TiZrSi$_{2}$ (space group C2/m)
functional: HSE
theoretical electronic band gap: 0.0 eV

Sr2CoZnO2Se2 (space group P3m1)
functional: HSE
remark: not the ground state
theoretical electronic band gap: 2.7 eV

SrAg$_{2}$GaGe (space group Imm2)
functional: AM05
theoretical electronic band gap: 0.0 eV

As$_{2}$O$_{2}$S (space group C2/c)
functional: PBE0
theoretical electronic band gap: 3.3 eV

BaNbAuAs$_{2}$ (space group I$\bar{4}$m2), at the lattice parameters of BaNbNiAs$_{2}$
functional: HSE
theoretical electronic band gap: 0.0 eV

RbSnP (space group R3m), at the lattice parameters of KSnP
functional: PBEsol+D3
theoretical electronic band gap: 0.7 eV

AuPd$_{2}$In (space group P4/mmm)
functional: vdW-DF
theoretical electronic band gap: 0.0 eV

B$_{2}$Cl$_{3}$I$_{3}$ (space group Pm), at 3 gigapascals
functional: SCAN
theoretical electronic band gap: 2.9 eV

BeCaSSe (space group P3m1)
functional: r²SCAN
theoretical electronic band gap: 2.2 eV

InGeBiS (space group P3m1)
functional: HSE06+D3(BJ)
theoretical electronic band gap: 0.5 eV

ScZr$_{2}$AgCu$_{2}$Al$_{3}$ (space group Amm2)
functional: GGA-PBEsol
theoretical electronic band gap: 0.0 eV

NbRuIrMo (space group Pmmm), on the lattice of NbRuIrCo
functional: SCAN
theoretical electronic band gap: 0.0 eV

Mg4P2O (space group I4/mmm)
functional: HSE
theoretical electronic band gap: 2.2 eV

YPb$_{2}$SbO$_{6}$ (space group C2/m)
functional: HSE
theoretical electronic band gap: 3.4 eV

SrNbO$_{3}$ (space group Imma)
functional: HSE
theoretical electronic band gap: 0.0 eV

In$_{2}$Ga$_{2}$S$_{3}$Se (space group P3m1), at 3 gigapascals
functional: HSE06+D3
theoretical electronic band gap: 1.8 eV